| compound | symmetry | system | theory | remark | result |
|---|---|---|---|---|---|
| GaMg2Ti | P4/mmm | neutral antisite Ga on the Mg sublattice, supercell size: 32 atoms | DFT-r2SCAN | - | N(E) within ~0.4 eV of E_F 0.500 states/eV per atom |
| Co3Cu | P-6m2 | - | DFT-HSE06 | - | N(E) within ~0.4 eV of E_F 0.304 states/eV per atom; degree of spin polarisation around E_F -27.56 %; maximum atom-resolved spin moment 2.125 μ_B |
| Au3Cu2 | I4/mmm | - | HISS | doubtful | N(E) within ~0.4 eV of E_F 0.197 states/eV per atom |
| AgAl6Cu | Fm-3m | - | r2SCAN+rVV10 | doubtful | N(E) within ~0.4 eV of E_F 0.371 states/eV per atom |
| Hf6SiBi2 | P31m | - | OFR2 | - | N(E) within ~0.4 eV of E_F 0.576 states/eV per atom |
| MoNi8V | P4/m | - | DFT-HSE06 | - | N(E) within ~0.4 eV of E_F 0.615 states/eV per atom; G_Hill 88.76 GPa; VRH-averaged elastic modulus E 236.8 GPa; max. Γ phonon freq. (computed cell) 272.2 cm⁻¹; energy of mixing ΔE_mix (reference states: MoNi4 and VNi4, both in space group I4/m) -0.009 meV/atom; Poisson's ratio (Voigt–Reuss–Hill average) 0.334 |
| AgLaLi2Y2 | I4mm | - | rSCAN | - | N(E) within ~0.4 eV of E_F 1.017 states/eV per atom |
| Co5Ni3Ag2 | P3m1 | Rh substituting for Co (site 5 of 5), 20% Rh | PBEsol+SOC | - | N(E) within ~0.4 eV of E_F 1.162 states/eV per atom; total magnetization of the cell 9.495 μ_B; maximum atom-resolved spin moment 1.842 μ_B; largest absolute orbital contribution to an atom's magnetic moment 0.098 μ_B |
| Rh3W | P6_3/mmc | - | optB86b-vdW | - | N(E) within ~0.4 eV of E_F 0.715 states/eV per atom |
| Al3Nb2Zn | P6_3/mmc | Ni at the Zn position, 1 out of 6 | DFT (LDA) | - | N(E) within ~0.4 eV of E_F 0.357 states/eV per atom |
| Ni7Ti6 | R-3m | neutral Ti monovacancy (15-fold site), supercell size: 52 atoms | DFT-PBEsol | - | N(E) within ~0.4 eV of E_F 1.114 states/eV per atom |
| C3GaTi4 | P6_3/mmc | - | mBEEF | - | N(E) within ~0.4 eV of E_F 0.246 states/eV per atom |